DFT results

Crystal; Space group; Functional; Result
Ruddlesden-Popper Mn2Sr3O7; -; DFT-r2SCAN; "shear modulus 95 GPa; Young's modulus 237 GPa"
AlZnSiSb3; No. 8; DFT-HSE06; theoretical band gap 0.42 eV